Computed values

crystal, symmetry, system, theory, remark, total magnetic moment per cell [μB], max. atomic spin moment m_s [μB]
trigonal Cd2SeTe, "P3m1, trigonal", "Bi(Cd) (next to 1 Se and 3 Te), 1 out of 16", r2SCAN, "doubtful: the moment doesn't fit the electron count, so bands are partly filled on this k-mesh", 0.778, 0.269